First-principles data

SnSSe (R3m), neutral interstitial selenium, 24 atoms per supercell, pure elements as reference / SevenNet-0 (machine-learned potential) / defect formation energy 0.96 eV